Calculated properties

Calculations on tetragonal Re₄Ta₄C (No. 123) with r2SCAN meta-GGA yield a mass per unit volume of 18.07 g/cm3, a formation energy with respect to competing phases of 109 meV atom⁻¹, a cohesive energy E_c of 8.13 eV per atom and a DOS at the Fermi level of 0.36 per eV per atom.
With derived from a search for surface states (r2SCAN+rVV10), we obtain for MgBe4Se2S3 (Cmc21) (remark: may differ on a face or cut of like energy) a semi-local surface gap normalised to the bulk value, E_g,surf/E_g,bulk of 96 %.